Formula, Symmetry, Method, Volume per atom [A^3/atom]
Ni3 O6 Pt1, R3, PBEsol, 10
Al2 C1 N1 O1 Sc1, R-3m, r2SCAN, 11